DFT results

[HSE06 on r2SCAN geometries] a-In-Ga-O (cation ratio In:Ga = 2:1), O atom (bonded to 4 In; 3.44 Å from the defect) at an O vacancy holding one H (charge +1; as H on metal; the missing O was bonded to 1 In and 2 Ga; nearest metals Ga at 1.9 Å, Ga at 2.5 Å, In at 2.6 Å, In at 2.9 Å and Ga at 3.6 Å) (remark: such values missed their lab check; a learned potential made the glass): quadrupole coupling C_Q of ¹⁷O = 3.33 MHz
[r²SCAN] a-In-Zn-O (cation ratio In:Zn = 1:3), O atom (bonded to 4 Zn; 3.39 Å from the defect) at an O vacancy holding one H (charge -1; as H on metal; the missing O was bonded to 2 In and 2 Zn; nearest metals Zn at 2.1 Å, In at 2.2 Å, In at 2.3 Å, Zn at 2.8 Å and Zn at 3.0 Å) (remark: such values missed their lab check; a learned potential made the glass; it may ionize in a larger cell; metals trap two of the electrons, and in HSE06 such forms are almost never as stable as charge +1): quadrupole coupling C_Q of ¹⁷O = 2.45 MHz, field-gradient asymmetry η = 0.73
[LAK on r2SCAN geometries] amorphous In-Ga oxide (In:Ga = 1:2), O atom (bonded to 3 In and 1 Ga; 2.96 Å from the defect) at an O vacancy holding two H (charge 0; as two H on metals; the missing O was bonded to 2 Ga; nearest metals Ga at 1.7 Å, Ga at 1.9 Å, Ga at 2.6 Å, In at 3.4 Å and In at 3.5 Å) (remark: such values missed their lab check; a learned potential made the glass; includes a lasting rearrangement of the glass): quadrupole coupling C_Q of ¹⁷O = 1.44 MHz
[r²SCAN] a-In-Zn-O (cation ratio In:Zn = 1:2), O atom (bonded to 4 Zn; 2.64 Å from the defect) at an O vacancy with one H 2.5 Å away (charge -1; as H on metal; the missing O was bonded to 1 In and 3 Zn; the metals nearest to the vacant site are In at 1.6 Å, Zn at 1.8 Å, Zn at 1.8 Å, Zn at 2.1 Å and In at 3.4 Å) (remark: such values missed their lab check; a learned potential made the glass; it may ionize in a larger cell; metals trap two of the electrons, and in HSE06 such forms are almost never as stable as charge +1): quadrupole coupling C_Q of ¹⁷O = -1.89 MHz, field-gradient asymmetry η = 0.36
[LAK on r2SCAN geometries] a-Ga-Zn-O (cation ratio Ga:Zn = 1:2), O atom (bonded to 2 Ga and 1 Zn; 3.08 Å from the defect) at an O vacancy holding one H (charge -1; as H on metal; the missing O was bonded to 1 Ga and 2 Zn; nearest metals Zn at 1.5 Å, Ga at 1.6 Å, Zn at 1.9 Å, Ga at 3.2 Å and Zn at 3.2 Å) (remark: such values missed their lab check; a learned potential made the glass; metals trap two of the electrons, and in HSE06 such forms are almost never as stable as charge +1): quadrupole coupling C_Q of ¹⁷O = 4.26 MHz
[HSE06 on r2SCAN geometries] amorphous oxide with a metal composition of In:Ga:Zn = 2:1:1, O atom (bonded to 2 In and 1 Ga; 2.85 Å from the defect) at an O vacancy (charge 0; the missing O was bonded to 1 In, 2 Ga and 1 Zn; nearest metals Ga at 1.6 Å, Ga at 1.6 Å, In at 2.2 Å, Zn at 2.4 Å and In at 3.7 Å) (remark: such values missed their lab check; a learned potential made the glass): quadrupole coupling C_Q of ¹⁷O = 4.69 MHz
[LAK on r2SCAN geometries] a-In-Ga-O (cation ratio In:Ga = 1:5), O atom (of a hydroxyl; neighbours Ga at 1.87 Å (which has 5 O), In at 2.19 Å (6 O); H at 1.040 Å; 1.04 Å from the defect) at interstitial H (charge +1; as a hydroxyl; nearest metals Ga at 2.3 Å, Ga at 2.5 Å, In at 2.5 Å, Ga at 2.6 Å and Ga at 3.0 Å) (remark: such values missed their lab check; a learned potential made the glass; the sign means little, as η is near 1): quadrupole coupling C_Q of ¹⁷O = -3.28 MHz, field-gradient asymmetry η = 0.84
[LAK on r2SCAN geometries] a-In-Zn-O (cation ratio In:Zn = 1:5), O atom (bonded to 3 Zn at 1.88 to 1.94 Å), non-defective cell, melt-quench realization 6 (remark: such values missed their lab check; a learned potential made the glass; the sign means little, as η is near 1): quadrupole coupling C_Q of ¹⁷O = -2.54 MHz